DFT results

r2SCAN gives Pd5AuTe (P4/mmm) a number of 4d electrons per palladium atom in filled states of 9.3, a barycentre of the filled part of the Pd 4d band referenced to the Fermi energy of -2.54 eV, a number of 5d electrons per gold atom in filled states of 9.7, a barycentre of the filled part of the Au 5d band referenced to the Fermi energy of -3.77 eV, a number of 5s electrons per tellurium atom in filled states of 1.7 and a barycentre of the filled part of the Te 5s band referenced to the Fermi energy of -12.82 eV.
r2SCAN gives LaZrIr2Al (I-4m2) a number of 5d electrons per iridium atom in filled states of 8.0, a barycentre of the filled part of the Ir 5d band referenced to the Fermi energy of -3.03 eV, a number of 3p electrons per aluminum atom in filled states of 2.1 and a barycentre of the filled part of the Al 3p band referenced to the Fermi energy of -3.28 eV.
r2SCAN gives YLuN2 (R-3m) a number of 5d electrons per lutetium atom in filled states of 1.4, a normalized first moment of the occupied Lu 5d projected density of states about the VBM of -2.32 eV, a number of 4f electrons per lutetium atom in filled states of 14, a normalized first moment of the occupied Lu 4f projected density of states about the VBM of -3.14 eV, a number of 4d electrons per yttrium atom in filled states of 1.4 and a normalized first moment of the occupied Y 4d projected density of states about the VBM of -2.30 eV.
r2SCAN predicts that NiEuGe (P2_1/c) has a number of 5d electrons per europium atom in filled states of 1.7, a barycentre of the filled part of the Eu 5d band referenced to the Fermi energy of -2.98 eV, a number of 4f electrons per europium atom in filled states of 6.8, a barycentre of the filled part of the Eu 4f band referenced to the Fermi energy of -0.33 eV, a number of 3d electrons per nickel atom in filled states of 8.9 and a barycentre of the filled part of the Ni 3d band referenced to the Fermi energy of -2.04 eV.
r2SCAN gives ZnLa5Si3 (P-62m) a number of 3p electrons per silicon atom in filled states of 3.0 and a barycentre of the filled part of the Si 3p band referenced to the Fermi energy of -1.65 eV.
r2SCAN gives PtIr2Rh3 (P4/mmm) a number of 4d electrons per rhodium atom in filled states of 8.2, a barycentre of the filled part of the Rh 4d band referenced to the Fermi energy of -3.25 eV, a number of 5d electrons per iridium atom in filled states of 7.8, a barycentre of the filled part of the Ir 5d band referenced to the Fermi energy of -3.84 eV, a number of 5d electrons per platinum atom in filled states of 8.8 and a barycentre of the filled part of the Pt 5d band referenced to the Fermi energy of -3.72 eV.
r2SCAN predicts that CuZn5Ga (C2/c) has a number of 3d electrons per copper atom in filled states of 9.8, a barycentre of the filled part of the Cu 3d band referenced to the Fermi energy of -3.46 eV, a number of 3d electrons per zinc atom in filled states of 10, a barycentre of the filled part of the Zn 3d band referenced to the Fermi energy of -7.81 eV, a number of 4s electrons per gallium atom in filled states of 1.4 and a barycentre of the filled part of the Ga 4s band referenced to the Fermi energy of -6.35 eV.
r²SCAN+rVV10 predicts that Ca4P2Se (Fd-3m) has a number of 3p electrons per phosphorus atom in filled states of 5.0, a normalized first moment of the occupied P 3p projected density of states about the VBM of -0.66 eV, a number of 4p electrons per selenium atom in filled states of 5.4 and a normalized first moment of the occupied Se 4p projected density of states about the VBM of -1.82 eV.
r2SCAN predicts that CuRh5Ti4 (P4/mmm) has a number of 3d electrons per titanium atom in filled states of 2.7, a barycentre of the filled part of the Ti 3d band referenced to the Fermi energy of -2.94 eV, a number of 4d electrons per rhodium atom in filled states of 8.3, a barycentre of the filled part of the Rh 4d band referenced to the Fermi energy of -3.42 eV, a number of 3d electrons per copper atom in filled states of 9.7 and a barycentre of the filled part of the Cu 3d band referenced to the Fermi energy of -2.65 eV.
r2SCAN gives Hf2MoZn (P4/mmm) a number of 5d electrons per hafnium atom in filled states of 3.2, a barycentre of the filled part of the Hf 5d band referenced to the Fermi energy of -1.78 eV, a number of 4d electrons per molybdenum atom in filled states of 5.5, a barycentre of the filled part of the Mo 4d band referenced to the Fermi energy of -1.60 eV, a number of 3d electrons per zinc atom in filled states of 9.9 and a barycentre of the filled part of the Zn 3d band referenced to the Fermi energy of -7.18 eV.
r2SCAN gives Ca2Pt4Sn3Bi (P-4m2) a number of 5d electrons per platinum atom in filled states of 9.2, a barycentre of the filled part of the Pt 5d band referenced to the Fermi energy of -3.46 eV, a number of 5s electrons per tin atom in filled states of 1.5, a barycentre of the filled part of the Sn 5s band referenced to the Fermi energy of -7.85 eV, a number of 5p electrons per tin atom in filled states of 2.9 and a barycentre of the filled part of the Sn 5p band referenced to the Fermi energy of -3.49 eV.
r2SCAN gives InEuF6 (Fm-3m) a number of 5p electrons per indium atom in filled states of 0.5, a normalized first moment of the occupied In 5p projected density of states about the VBM of -3.76 eV, a number of 2p electrons per fluorine atom in filled states of 5.5 and a normalized first moment of the occupied F 2p projected density of states about the VBM of -2.52 eV.
r2SCAN gives LaGa3Ge (Cmcm) a number of 4p electrons per gallium atom in filled states of 2.0, a barycentre of the filled part of the Ga 4p band referenced to the Fermi energy of -4.07 eV, a number of 4s electrons per germanium atom in filled states of 1.3, a barycentre of the filled part of the Ge 4s band referenced to the Fermi energy of -8.44 eV, a number of 4p electrons per germanium atom in filled states of 2.7 and a barycentre of the filled part of the Ge 4p band referenced to the Fermi energy of -3.32 eV.
r2SCAN predicts that Pt2GdGe2 (P4/nmm) has a number of 5d electrons per gadolinium atom in filled states of 2.1, a barycentre of the filled part of the Gd 5d band referenced to the Fermi energy of -2.87 eV, a number of 4f electrons per gadolinium atom in filled states of 7.1, a barycentre of the filled part of the Gd 4f band referenced to the Fermi energy of -5.81 eV, a number of 5d electrons per platinum atom in filled states of 9.0 and a barycentre of the filled part of the Pt 5d band referenced to the Fermi energy of -4.12 eV.
r2SCAN predicts that Zr4Pd2In5 (P2/m) has a number of 5p electrons per indium atom in filled states of 2.2 and a barycentre of the filled part of the In 5p band referenced to the Fermi energy of -2.84 eV.
r2SCAN gives Sc6GeAs2Te3 (C2/m) a number of 5p electrons per tellurium atom in filled states of 4.7 and a barycentre of the filled part of the Te 5p band referenced to the Fermi energy of -3.97 eV.
r²SCAN+U gives TcCoAcO6 (P312) a number of 3d electrons per cobalt atom in filled states of 7.1, a normalized first moment of the occupied Co 3d projected density of states about the VBM of -2.89 eV, a number of 6d electrons per actinium atom in filled states of 0.9, a normalized first moment of the occupied Ac 6d projected density of states about the VBM of -4.33 eV, a number of 5f electrons per actinium atom in filled states of 0.4 and a normalized first moment of the occupied Ac 5f projected density of states about the VBM of -3.65 eV.
r²SCAN+rVV10 gives VAgICl6 (P1) a number of 3p electrons per chlorine atom in filled states of 5.3 and a normalized first moment of the occupied Cl 3p projected density of states about the VBM of -3.02 eV.
r2SCAN predicts that UCu4Ag (F-43m) has a number of 6d electrons per uranium atom in filled states of 3.4, a barycentre of the filled part of the U 6d band referenced to the Fermi energy of -3.10 eV, a number of 5f electrons per uranium atom in filled states of 3.0, a barycentre of the filled part of the U 5f band referenced to the Fermi energy of -0.64 eV, a number of 3d electrons per copper atom in filled states of 9.7 and a barycentre of the filled part of the Cu 3d band referenced to the Fermi energy of -3.31 eV.
r2SCAN gives LaBN (Cmcm) a number of 5d electrons per lanthanum atom in filled states of 1.6, a barycentre of the filled part of the La 5d band referenced to the Fermi energy of -2.99 eV, a number of 4f electrons per lanthanum atom in filled states of 0.2, a barycentre of the filled part of the La 4f band referenced to the Fermi energy of -2.20 eV, a number of 2p electrons per boron atom in filled states of 1.9 and a barycentre of the filled part of the B 2p band referenced to the Fermi energy of -3.64 eV.
r²SCAN+rVV10 gives MnAgP2S6 (C2) a number of 4d electrons per silver atom in filled states of 9.8, a normalized first moment of the occupied Ag 4d projected density of states about the VBM of -3.27 eV, a number of 3d electrons per manganese atom in filled states of 5.3, a normalized first moment of the occupied Mn 3d projected density of states about the VBM of -3.27 eV, a number of 3p electrons per phosphorus atom in filled states of 2.9 and a number of 3p electrons per sulfur atom in filled states of 4.6.
r2SCAN predicts that DyCo2Ge2 (I4/mmm) has a number of 4p electrons per germanium atom in filled states of 3.1 and a barycentre of the filled part of the Ge 4p band referenced to the Fermi energy of -3.62 eV.
r2SCAN gives Pd2RuY3 (P4/mmm) a number of 4d electrons per yttrium atom in filled states of 2.0, a barycentre of the filled part of the Y 4d band referenced to the Fermi energy of -2.30 eV, a number of 4d electrons per ruthenium atom in filled states of 7.5, a barycentre of the filled part of the Ru 4d band referenced to the Fermi energy of -1.75 eV, a number of 4d electrons per palladium atom in filled states of 9.3 and a barycentre of the filled part of the Pd 4d band referenced to the Fermi energy of -3.41 eV.
r2SCAN predicts that La2Rh7P4 (Pmn21) has a number of 5d electrons per lanthanum atom in filled states of 2.2, a barycentre of the filled part of the La 5d band referenced to the Fermi energy of -3.05 eV, a number of 4f electrons per lanthanum atom in filled states of 0.2, a barycentre of the filled part of the La 4f band referenced to the Fermi energy of -2.09 eV, a number of 4d electrons per rhodium atom in filled states of 8.3 and a barycentre of the filled part of the Rh 4d band referenced to the Fermi energy of -2.89 eV.
r2SCAN gives Rh5Eu2B4 (Fmmm) a number of 5d electrons per europium atom in filled states of 1.6, a barycentre of the filled part of the Eu 5d band referenced to the Fermi energy of -3.38 eV, a number of 4f electrons per europium atom in filled states of 6.7, a barycentre of the filled part of the Eu 4f band referenced to the Fermi energy of -0.38 eV, a number of 4d electrons per rhodium atom in filled states of 8.1 and a barycentre of the filled part of the Rh 4d band referenced to the Fermi energy of -3.28 eV.
r2SCAN gives SnNi6Ta (P4/mmm) a number of 5d electrons per tantalum atom in filled states of 4.1, a barycentre of the filled part of the Ta 5d band referenced to the Fermi energy of -3.89 eV, a number of 3d electrons per nickel atom in filled states of 8.9, a barycentre of the filled part of the Ni 3d band referenced to the Fermi energy of -2.39 eV, a number of 5s electrons per tin atom in filled states of 1.4 and a barycentre of the filled part of the Sn 5s band referenced to the Fermi energy of -8.96 eV.
r²SCAN+U predicts that ZnMn2P2O8 (C2/c) has a number of 3d electrons per zinc atom in filled states of 10, a normalized first moment of the occupied Zn 3d projected density of states about the VBM of -5.47 eV, a number of 3d electrons per manganese atom in filled states of 5.2, a normalized first moment of the occupied Mn 3d projected density of states about the VBM of -2.43 eV, a number of 3p electrons per phosphorus atom in filled states of 1.0 and a normalized first moment of the occupied P 3p projected density of states about the VBM of -6.40 eV.
r²SCAN+rVV10 predicts that Ra4TeI5 (Immm) has a number of 5s electrons per tellurium atom in filled states of 1.9, a barycentre of the filled part of the Te 5s band referenced to the Fermi energy of -12.11 eV, a number of 5p electrons per tellurium atom in filled states of 5.4, a barycentre of the filled part of the Te 5p band referenced to the Fermi energy of -3.75 eV, a number of 5p electrons per iodine atom in filled states of 5.7 and a barycentre of the filled part of the I 5p band referenced to the Fermi energy of -5.08 eV.
r2SCAN predicts that GaMgLa4 (Pm) has a number of 5d electrons per lanthanum atom in filled states of 2.5, a barycentre of the filled part of the La 5d band referenced to the Fermi energy of -1.21 eV, a number of 4f electrons per lanthanum atom in filled states of 0.1, a barycentre of the filled part of the La 4f band referenced to the Fermi energy of -0.75 eV, a number of 4s electrons per gallium atom in filled states of 1.2 and a barycentre of the filled part of the Ga 4s band referenced to the Fermi energy of -5.84 eV.
r2SCAN gives SnCuSbO6 (P4_2nm) a number of 3d electrons per copper atom in filled states of 8.9, a normalized first moment of the occupied Cu 3d projected density of states about the VBM of -3.65 eV, a number of 5s electrons per tin atom in filled states of 0.6, a normalized first moment of the occupied Sn 5s projected density of states about the VBM of -6.78 eV, a number of 5p electrons per tin atom in filled states of 0.9 and a normalized first moment of the occupied Sn 5p projected density of states about the VBM of -4.23 eV.
r²SCAN+rVV10 gives KAs2Se4 (P-1) a number of 3p electrons per potassium atom in filled states of 6.0, a normalized first moment of the occupied K 3p projected density of states about the VBM of -13.73 eV, a number of 4s electrons per arsenic atom in filled states of 1.8, a normalized first moment of the occupied As 4s projected density of states about the VBM of -10.37 eV, a number of 4p electrons per arsenic atom in filled states of 2.8 and a number of 4p electrons per selenium atom in filled states of 4.4.
r2SCAN predicts that MgMoPt2 (P4/mmm) has a number of 4d electrons per molybdenum atom in filled states of 5.2, a barycentre of the filled part of the Mo 4d band referenced to the Fermi energy of -3.00 eV, a number of 5d electrons per platinum atom in filled states of 9.0 and a barycentre of the filled part of the Pt 5d band referenced to the Fermi energy of -4.07 eV.